First-principles data

Task: estimate the LDA result for the D0a TaNi3 (100) surface (t_film = 6.4 Å) (remark: doubtful: it includes the strain energy of another functional's geometry).
Answer: specific surface energy 2.92 J/m2

Q: What does PBEsol give for the TeO2 (101) surface (P43212) (t_film = 8.1 Å)?
A: The specific surface energy is 0.38 J/m2.

Q: What does PBEsol give for the SrZn2Sb2 (10-11) surface (P-3m1) (t_film = 13.8 Å)?
A: The specific surface energy is 0.61 J/m2.

Task: estimate the WC result for the LiC6 (10-10) surface (P6/mmm) (t_film = 11.2 Å) (remark: doubtful: it includes the strain energy of another functional's geometry).
Answer: specific surface energy 4.06 J/m2

Task: estimate the r2SCAN+D3(BJ) result for the CuPt-ordered In2AsSb (11-20) surface (R3m) (t_film = 8.9 Å) (remark: doubtful: it includes the strain energy of another functional's geometry).
Answer: specific surface energy 0.56 J/m2

Q: What does PBEsol give for the Rh2SiGe (010) surface (Pmc21) (t_film = 19.3 Å)?
A: The specific surface energy is 2.41 J/m2.

Task: estimate the MACE-MPA-0+D3(BJ) (machine-learned potential) result for the (11-20) surface of Gd2O2Se (P-3m1) (5.8 Å film).
Answer: specific surface energy 1.49 J/m2

Task: estimate the PBEsol result for the Ru2FeSn (110) surface (Fm-3m) (t_film = 4.3 Å).
Answer: specific surface energy 1.91 J/m2